Compound	Theory	Remark	Reaction threshold energy from thermochemistry at 0 K [eV]
gas-phase ion-pair formation e⁻ + SiMe2F(NHSiMe3) → SiMeF(NHSiMe3)⁺ + CH3⁻ + e⁻	B2GP-PLYP-D3(BJ)//ωB97X-D3(BJ)	not checked against measurements	9.97
the gas-phase ion-pair formation e⁻ + RhS2 → RhS⁺ + S⁻ + e⁻	ωB97M-V//ωB97X-D3(BJ)	not checked against measurements; unsure, as CCSD(T) disagrees; a ground state's spin is unsure; a species has a lower, rearranged form	9.02